Calculated properties

formula & case & method & result \\
\hline
Si(111), with one H on each top Si atom & etch step (*Si)3Si• + CH2F2(g) → (*Si)3SiF + CH2F(g) (the dangling bond taking F from CH2F2), 1.15 nm² cell & r²SCAN+rVV10 & Si-F distance at the transition state (a bond that the reaction forms) 2.02 Å; fluorine–carbon separation in the transition state for the bond that breaks 1.70 Å; TS imaginary frequency (lower bound) 718 cm⁻¹ \\
hydroxylated low-cristobalite SiO2(101) with 4.9 non-geminal silanols per nm² & etch step (*O)3SiF + HF(g) → (*O)2SiF2 + *OH (HF breaking the Si-O back bond), 1.63 nm² slab cell & r²SCAN+rVV10 & Si-F separation at the saddle point (bond formed in the reaction) 1.90 Å; O-H separation at the saddle point (bond formed in the reaction) 1.14 Å; fluorine-hydrogen distance in the transition-state geometry, for the bond that breaks 1.23 Å; silicon-oxygen distance in the transition-state geometry, for the bond that breaks 1.76 Å; lower bound on the magnitude of the transition-state imaginary frequency 630 cm⁻¹ \\
β-phase Si3N4 (0001) surface functionalized with NH2 at 6.0 groups/nm² and NH at 6.0 groups/nm² & etch step (*N)2(*NH)SiF + HF(g) → (*N)2SiF2···*NH2 (HF adding across the Si-N back bond (to *NH); biaxially strained by +2%), A_cell = 1.56 nm² & r²SCAN+rVV10 & Si-F distance at the transition state (a bond that the reaction forms) 2.27 Å; N-H distance at the transition state (a bond that the reaction forms) 1.04 Å; fluorine–hydrogen separation in the transition state for the bond that breaks 1.61 Å; TS imaginary frequency (lower bound) 252 cm⁻¹ \\